Simulation summary

[HSE06-D3(BJ)//r2SCAN+rVV10] amorphous Al2O3 with 7.2 OH per nm², carrying the product of O-H* + Ru(acac)2(CO)2 → O-Ru(acac)(CO)2* + Hacac, reaction Ru(acac)(CO)2* + H2 → RuH(CO)2* + Hacac, surface cell area 2.22 nm² (remark: not checked against measurements; one patch of a glass that a learned potential made; the slab has a lower form): ETS − EIS, with the adsorbed state as initial state (IS) = 0.97 eV, transition-state energy relative to the separated reactants = 0.26 eV, adsorbed-product state energy with respect to the isolated reactants = -0.79 eV, reaction energy between isolated reactants and isolated products = 0.20 eV, ΔE, separated reactants → separated products, annealed surface = 0.03 eV, reaction energy for desorption of the gaseous product = 0.99 eV
[r2SCAN+rVV10] amorphous Si3N4 with 4.3 × 10¹⁴ F/cm² and 4.3 × 10¹⁴ NH/cm², reaction F* + Hf(MeCp)2Me(OMe) → OMe* + Hf(MeCp)2MeF (Hf(MeCp)2Me(OMe) = methoxo(methyl)bis(methylcyclopentadienyl)hafnium), surface cell area 1.16 nm² (remark: one patch of a glass that a learned potential made; the slab has a lower form): transition-state Bader charge of the reacting Si atom = 3.19 e, transition-state Bader charge of the reacting F atom = -0.77 e, transition-state Bader charge of the reacting Hf atom = 2.30 e, transition-state Bader charge of the reacting O atom = -1.40 e
[r2SCAN+rVV10] amorphous HfO2 with 6.7 OH per nm², reaction Hf(NMe2)4 → HfC8H24N4(H)* (in which the surface's O-H bond parts, with what it took from the surface in brackets; Hf(NMe2)4 = tetrakis(dimethylamido)hafnium) at a full inhibitor layer of imidazole (bound by imidazole + OH* → C3H3N2* + H2O; 3.3 per nm²), less one molecule per cell,, 1.19 nm² cell (remark: not checked against measurements; from a constrained structure, not a true saddle; one patch of a glass that a learned potential made): transition-state energy relative to the separated reactants = -1.57 eV
[ωB97M-V//r2SCAN+rVV10] native oxide of tungsten, modeled as amorphous WO3 with 4.1 OH per nm², reaction C5H13O3Si* + H* → C5H14O3Si at a full inhibitor layer of trimethoxy(propyl)silane (bound by Si(nPr)(OMe)3 + H* → SiC5H13O2* + CH4O; 2.0 per nm²), surface cell area 1.46 nm² (remark: r2SCAN+rVV10 missed its lab check on layers' densities and losses; one patch of a glass that a learned potential made; the reference surface relaxed to a lower form): activation energy Ea = 2.14 eV, energy of reaction to the adsorbed products = 0.78 eV
[r2SCAN+rVV10] distorted cubic TaN(100), bare, (2,4-dimethylpentadienyl)(ethylcyclopentadienyl)ruthenium adsorbed, surface cell area 1.54 nm² (remark: crowded by its periodic images; its electronic state is in doubt; the adsorbed molecule has a nearly broken bond; the ideal slab's distortion is peculiar to this cell): d_min(C_molecule–Ta_surface) = 2.22 angstrom, d_min(Ru_molecule–N_surface) = 2.18 angstrom, maximum relative elongation of the molecule's Ru–C bonds on adsorption = 146 %, adsorbate net charge from Bader analysis = -1.71 e
[HSE06-D3(BJ)//r2SCAN+rVV10] amorphous MoO3 with 4.1 OH per nm² (a model of molybdenum's native oxide), carrying the product of Ru(PhEt)(Et-chd) → Ru(PhEt)* + Et-chd, reaction Ru(PhEt)* + H2 → Ru(H2)* + PhEt, surface cell area 1.46 nm² (remark: not checked against measurements; a lower path may exist; from a constrained structure, not a true saddle; its electronic state is in doubt; one patch of a glass that a learned potential made; the precursor's own reaction is doubtful): transition-state energy relative to the separated reactants = 0.42 eV
[r2SCAN+rVV10] amorphous SiO2 with 4.1 OH/nm², reaction O-H* + Ni(dmap)2 → O-Ni(dmap)* + Hdmap (Ni(dmap)2 = bis(1-dimethylamino-2-propoxo)nickel), surface cell area 1.45 nm² (remark: not checked against measurements; one patch of a glass that a learned potential made; the slab has a lower form): adsorbed-product state energy with respect to the isolated reactants = -1.83 eV, reaction energy between isolated reactants and isolated products = -0.28 eV, reaction energy for desorption of the gaseous product = 1.54 eV
[transition-state theory on r2SCAN+rVV10] Cu(100), with half a layer of Cl in fourfold hollows (c(2×2)), reaction MoO2Cl2 → MoO2Cl2 (which only trades Cl with the surface, and is left with no bond to it), 1.01 nm² cell, gas at 10 Pa (remark: this method missed its lab check on sticking probabilities; a higher saddle may lie on the way; a product has no bond to the surface, and might desorb; the product can fall back, so it assumes a further step that takes 1 s; the saddle may be that of another motion): base-10 logarithm of the per-site net rate in s⁻¹ at 150 °C, assuming no competing reactions = -8.3, base-10 logarithm of the per-site net rate in s⁻¹ at 250 °C, assuming no competing reactions = -9.1, base-10 logarithm of the per-site net rate in s⁻¹ at 350 °C, assuming no competing reactions = -9.6, base-10 logarithm of the per-site net rate in s⁻¹ at 450 °C, assuming no competing reactions = -9.9